Compound, Symmetry, Functional, Result
CrTiO3, P1, r2SCAN+U, gap slope with pressure -9.2 meV/GPa; calculated gap slope with log volume 1.96 eV; calculated least direct gap slope with log volume 1.35 eV; log moment slope with log volume 0.32; hydrostatic bulk modulus 214 GPa
GaAsO4, C2221, r2SCAN shifted to the HSE06 gap, onset of direct absorption at 1 per μm 5.91 eV; calculated onset above band gap 0.47 eV; onset of direct absorption at 10 per μm 6.31 eV; direct absorption at 589 nm 0.00 per μm; efficiency of an ideal solar cell 0.5 μm thick by direct absorption 0.0 %
CoPd3Zn4, P4/mmm, DFT-r2SCAN, elastic constant (C11) 222 GPa; elastic constant (C12) 104 GPa; elastic constant (C13) 146 GPa; elastic constant (C33) 166 GPa; elastic constant (C44) 94.5 GPa; elastic constant (C66) 67.9 GPa
NiRh2Zn3, P-3m1, DFT-r2SCAN, absorption of a small sphere in water (400 to 700 nm) 19 μm²/μm³; absorption of a small sphere in water (700 to 1350 nm) 6.4 μm²/μm³